Calculated properties

DFT-PBEsol run on tetragonal CoTi4P (space group I422) finished: density of electronic states g(E) within roughly 0.2 eV on either side of the Fermi level = 1.239 states/eV per atom, G_H = 48.62 GPa, Hill-averaged Young's modulus = 132.4 GPa, C11 = 210.3 GPa, C12 = 156.1 GPa, C13 = 121.3 GPa
DFT-r2SCAN run on trigonal Ag2GeSTe2 (space group P3m1) finished: density of electronic states g(E) within roughly 0.2 eV on either side of the Fermi level = 0.614 states/eV per atom
DFT (LDA) run on hexagonal TiBe5 (space group P6/mmm), constrained to the Be5Zr lattice finished: density of electronic states g(E) within roughly 0.2 eV on either side of the Fermi level = 0.341 states/eV per atom
LDA (VWN) run on cubic Au4SrSb (space group F-43m) finished: density of electronic states g(E) within roughly 0.2 eV on either side of the Fermi level = 0.341 states/eV per atom
AM05 run on orthorhombic ordered Ge0.5Si2.5C (space group Pmm2), uniaxial strain ∥ [100]: +2.4% finished: density of electronic states g(E) within roughly 0.2 eV on either side of the Fermi level = 0.156 states/eV per atom, elastic strain energy = 1.119 meV atom⁻¹, uniaxial stress (+ tensile, − compressive) = 1.641 GPa
DFT-PBEsol run on Mg2LaCu (space group F-43m) finished: density of electronic states g(E) within roughly 0.2 eV on either side of the Fermi level = 0.450 states/eV per atom, average Fermi velocity = 3.574 10⁵ m/s, G_H = 22.53 GPa, Hill-averaged Young's modulus = 58.87 GPa, C11 = 76.38 GPa, C12 = 37.98 GPa
r²SCAN+SOC run on Mg2AuAg (space group Fm-3m) finished: density of electronic states g(E) within roughly 0.2 eV on either side of the Fermi level = 0.261 states/eV per atom, average Fermi velocity = 12.73 10⁵ m/s
AM05 run on Ni3In2Sn (space group P6/mmm) finished: density of electronic states g(E) within roughly 0.2 eV on either side of the Fermi level = 0.553 states/eV per atom
DFT-PBEsol run on rhombohedral ZnCuSr2 (space group R3m) finished: density of electronic states g(E) within roughly 0.2 eV on either side of the Fermi level = 0.664 states/eV per atom, average Fermi velocity = 4.971 10⁵ m/s, G_H = 9.50 GPa, Hill-averaged Young's modulus = 25.02 GPa, C11 = 48.39 GPa, C12 = 23.91 GPa
DFT-HSE06 run on α-W, uniaxial strain ∥ [110]: +2.25%, transverse dimensions constant finished: density of electronic states g(E) within roughly 0.2 eV on either side of the Fermi level = 0.300 states/eV per atom, average Fermi velocity = 9.832 10⁵ m/s
optB86b-vdW run on tetragonal Nb2ScSi (space group P4/mmm) finished: density of electronic states g(E) within roughly 0.2 eV on either side of the Fermi level = 0.828 states/eV per atom
WC run on orthorhombic ZnCuLa2 (space group Pmm2) finished: density of electronic states g(E) within roughly 0.2 eV on either side of the Fermi level = 0.761 states/eV per atom, average Fermi velocity = 3.683 10⁵ m/s
r²SCAN+rVV10 run on D022 Ni3Nb finished: density of electronic states g(E) within roughly 0.2 eV on either side of the Fermi level = 0.393 states/eV per atom, average Fermi velocity = 4.241 10⁵ m/s
r²SCAN+D3(BJ) run on monoclinic Au2SnSb (space group Pm) finished: density of electronic states g(E) within roughly 0.2 eV on either side of the Fermi level = 0.408 states/eV per atom, average Fermi velocity = 10.79 10⁵ m/s
DFT-r2SCAN run on rhombohedral ordered Mg0.5Cd0.5CuO2 (space group R3m) finished: density of electronic states g(E) within roughly 0.2 eV on either side of the Fermi level = 0.357 states/eV per atom, spin polarization ratio near the Fermi energy = -78.67 %, maximum local spin moment = 0.651 Bohr magnetons
r²SCAN+D3(BJ)+SOC run on RuAl7 (space group Cmmm) finished: density of electronic states g(E) within roughly 0.2 eV on either side of the Fermi level = 0.448 states/eV per atom